Computed values

orthorhombic GeSc2Te3S (Imm2) / MACE-MPA-0 (machine-learned potential) (remark: doubtful: the cell and its end members may not have kept one structure) / energy of mixing from GeSc2Te4 and GeSc2S4 in the I-4m2 structure: 38.34 meV/atom